{"formula": "In monovacancy near the interface of Al2O3-capped, As-terminated In0.5Ga0.5As(001)", "case": "8.4 Å into the In0.5Ga0.5As from interface 2, the lower As-terminated (001) face of In0.5Ga0.5As against Al2O3, at a site bonded to 4 As", "xc": "HSE06 hybrid DFT", "remark": "one site in one model; a metastable level; the defect moves or rebonds away from this site; a broken-symmetry spin state; this method missed its lab check", "thermodynamic charge-state transition energy (0/-1) from the valence band top of In0.5Ga0.5As [eV]": 0.18, "E_C − E_t (0/-1, In0.5Ga0.5As) [eV]": 0.34, "Fermi level above the amorphous Al2O3 VBM at which charge states 0 and -1 have equal formation energy [eV]": 3.77, "CTL (0/-1) depth below the a-Al2O3 CBM [eV]": 1.67}